AgHgF6 (space group P-1, #2), neutral F vacancy (site 3 of 3), 32-atom cell, from the pure elements
functional: PBEsol
formation energy E_f: 0.80 eV

Mo2Rh3Co3 (space group P-6m2), neutral Mo vacancy (site 2 of 2), 24-atom cell, from the pure elements
functional: SOGGA
remark: doubtful: it includes the strain energy of another functional's geometry
formation energy E_f: 3.40 eV

MoVS2Se2 (space group Pm), neutral Se vacancy (site 1 of 4), 24-atom cell, from the pure elements
functional: HSE06+D3(BJ)
remark: doubtful: it includes the strain energy of another functional's geometry
formation energy E_f: 2.57 eV

Rb2AgCl7 (space group C2/m), neutral Cl vacancy (next to 2 Cl), 40-atom cell, from the pure elements
functional: PBEsol
formation energy E_f: 1.32 eV

Sn3Ge8Si (space group Cm, #8), neutral Ge vacancy (site 8 of 8), 36-atom cell, from the pure elements
functional: LDA
formation energy E_f: 1.43 eV

Ga2Al2P3As (space group P3m1, #156), neutral Al vacancy (next to 4 P), 32-atom cell, from the pure elements
functional: LDA
remark: doubtful: it includes the strain energy of another functional's geometry
formation energy E_f: 4.84 eV

La8SbP3Te4 (space group R-3m, #166), neutral Te vacancy (site 2 of 2), 32-atom cell, from the pure elements
functional: PET-MAD-S 1.6 (machine-learned potential)
formation energy E_f: 4.74 eV

Ru3Te8 (space group R-3, #148), neutral Te vacancy (4-fold site), 33-atom cell, Ru-rich
functional: PBEsol
formation energy E_f: 3.35 eV

layered antiperovskite Li7O2Br3, neutral O vacancy, 24-atom cell, from the pure elements
functional: r2SCAN+D3(BJ)-ATM
formation energy E_f: 7.12 eV

In6P4AsSb (space group C2, #5), neutral P vacancy (site 3 of 4), 36-atom cell, from the pure elements
functional: r2SCAN
formation energy E_f: 2.74 eV

NbPtS3Se (space group Pm), neutral S vacancy (site 3 of 3), 24-atom cell, from the pure elements
functional: LDA
remark: doubtful: it includes the strain energy of another functional's geometry
formation energy E_f: 1.35 eV

Ca3AsClBr2 (space group P4/mmm, #123), neutral As antisite on the Cl site, 28-atom cell, from the pure elements
functional: HSE06
remark: doubtful: it includes the strain energy of another functional's geometry
formation energy E_f: 4.76 eV